First-principles data

[r²SCAN] Dy2InNi2 (space group No. 65): field gradient Vzz (Ni) = 5.50 ×10²¹ V/m², field gradient's asymmetry (Ni) = 0.58, quadrupole coupling size (Ni) = 21.5 MHz, highest NQR line (Ni) = 11.4 MHz, field gradient Vzz (In) = -12.5 ×10²¹ V/m², field gradient's asymmetry (In) = 0.25
[r²SCAN+rVV10] C3H5ClCu2N4S (space group No. 15): field gradient Vzz (S) = -22.2 ×10²¹ V/m², field gradient's asymmetry (S) = 0.77, quadrupole coupling size (S) = 37.3 MHz, highest NQR line (S) = 20.4 MHz, field gradient Vzz (Cl) = 3.08 ×10²¹ V/m², field gradient's asymmetry (Cl) = 0.88
[r²SCAN+rVV10] Ba6PdPt2 (space group P-31m): field gradient Vzz (Ba) = 0.55 ×10²¹ V/m², field gradient's asymmetry (Ba) = 0.54, quadrupole coupling size (Ba) = 3.15 MHz, highest NQR line (Ba) = 1.65 MHz, field gradient Vzz (Pd) = -0.91 ×10²¹ V/m², field gradient's asymmetry (Pd) = 0.00
[r²SCAN+rVV10] C10H12CoN6O6 (space group No. 15): field gradient Vzz (Co) = -14.3 ×10²¹ V/m², field gradient's asymmetry (Co) = 0.59, quadrupole coupling size (Co) = 146 MHz, highest NQR line (Co) = 30.1 MHz
[r²SCAN] CoFeMn6 (space group No. 123): field gradient Vzz (Fe) = -1.26 ×10²¹ V/m², field gradient's asymmetry (Fe) = 0.00, field gradient Vzz (Co) = 0.06 ×10²¹ V/m², field gradient's asymmetry (Co) = 0.00, quadrupole coupling size (Co) = 0.602 MHz, highest NQR line (Co) = 0.129 MHz
[r²SCAN] Ca3AgAl8 (space group R3m): field gradient Vzz (Ag) = -0.79 ×10²¹ V/m², field gradient's asymmetry (Ag) = 0.00
[r²SCAN+U] Ba2HO22P6V3 (space group No. 2): field gradient Vzz (Ba) = 8.75 ×10²¹ V/m², field gradient's asymmetry (Ba) = 0.30, quadrupole coupling size (Ba) = 50.0 MHz, highest NQR line (Ba) = 25.4 MHz, field gradient Vzz (H) = -0.56 ×10²¹ V/m², field gradient's asymmetry (H) = 0.89
[r²SCAN] CuHfTiS4 (space group Imma): field gradient Vzz (Cu) = -1.26 ×10²¹ V/m², field gradient's asymmetry (Cu) = 0.64, quadrupole coupling size (Cu) = 6.68 MHz, highest NQR line (Cu) = 3.56 MHz, field gradient Vzz (Hf) = 3.32 ×10²¹ V/m², field gradient's asymmetry (Hf) = 0.68